## ScTaPd6 (Amm2)
DFT (r2SCAN) results
E_f: -0.70 eV per atom

## FeCoAl2 (P4/mmm), P4/mmm order with 67% unlike pairs
DFT (PBEsol) results
density of states within about 0.4 eV of the Fermi energy: 0.769 states/eV per atom
spin polarization around the Fermi energy: -34.69 %
maximum atom-resolved spin moment: 0.521 μ_B
MCA energy (positive for easy-axis anisotropy): 0.031 meV atom⁻¹
magnetocrystalline anisotropy energy density (positive for an easy axis): 0.443 MJ/m³
orbital moment of the most magnetic element: 0.044 μ_B

## IrCu4Al5 (C2/m)
HISS results
density of states within about 0.2 eV of the Fermi energy: 0.215 states/eV per atom

## V2Al (I4/mmm)
PET-OMat-S (machine-learned potential) results
minimum optical phonon frequency ω_min at the Γ point (imaginary modes negative): 259.5 1/cm

## ordered Si0.5Ge2.5N4 (Pm), +1.8% shear strain between [001] and [010]
DFT (LDA) results
CBM effective mass: 0.31 m_0

## Al5Te6 (C2/m)
hybrid DFT (HSE06) results
E_f: -0.37 eV per atom

## Sr2AlNbO6 (C2/m)
SOGGA results
CBM effective mass: 0.83 m_0

## Zr6Mo (R-3)
DFT (PBEsol) results
atomic volume: 20.9 Å³ per atom

## La4Ag2InGa (R-3m)
PET-OMat-S (machine-learned potential) results
minimum optical phonon frequency ω_min at the Γ point (imaginary modes negative): 34.02 1/cm

## Li3CoC4 (Immm)
DFT (r2SCAN) results
E_f: 0.10 eV per atom

## CaIr2Al7 (I4/mmm)
rev-vdW-DF2 results
remark: doubtful: it includes the strain energy of another functional's geometry
E_f: -0.52 eV per atom

## ordered Tl2S0.5Se0.5 (C2/m), -2.4% biaxial strain in the (010) plane, other dimensions held
rVV10 results
density of states within about 0.2 eV of the Fermi energy: 0.080 states/eV per atom
strain energy: 6.759 meV atom⁻¹
average of the two in-plane principal stresses (tension taken as positive): -1.485 GPa

## Sc5AlN6 (P4/mmm)
SCAN results
calculated energy gap: 0.46 eV

## Zr4NiGa (P4/mcc), at 6 GPa
LAK results
density of states within about 0.4 eV of the Fermi energy: 1.112 states/eV per atom

## Sc2Se3 (Fddd)
hybrid DFT (HSE06) results
longest Se–X distance (X = first-shell neighbor): 2.735 Å

## Pt2Ge3 (P-3m1)
DFT (PBEsol) results
remark: without LO-TO splitting
ω_max(Γ): 200 1/cm

## TiRu2Ni (P4/mmm)
hybrid DFT (HSE06) results
density of states within about 0.2 eV of the Fermi energy: 0.678 states/eV per atom
average band velocity magnitude at EF: 5.896 10⁵ m/s

## C20H10I8O4 (P-1)
rVV10 results
Debye temperature derived from elastic moduli: 169.1 K

## Cs2CuTe2 (C2/m)
MACE-MPA-0 (machine-learned potential) results
E_f: -0.65 eV per atom

## Au2In (C2/m)
DFT (PBEsol) results
ρ: 15.02 g/cm³
average nearest-neighbor distance ⟨dNN⟩: 2.798 Å
lattice constant a: 10.56 Å
unit-cell parameter b: 3.279 Å
lattice constant c: 6.927 Å
angle between the a and c axes of the conventional cell: 110.3 deg

## Co2WAl2 (I4/mmm)
DFT (r2SCAN) results
remark: doubtful
E_f: 0.19 eV per atom

## anti-K2NiF4-type Ca4Bi2O, +1% uniaxial strain along [100]
DFT (r2SCAN) results
atomic volume: 26.7 Å³ per atom

## LuBiC3N6 (R3), -1% biaxial strain in the (0001) plane
DFT (PBEsol) results
atomic volume: 16.1 Å³ per atom

## Al2NP (R3m)
SCAN results
atomic volume: 14.9 Å³ per atom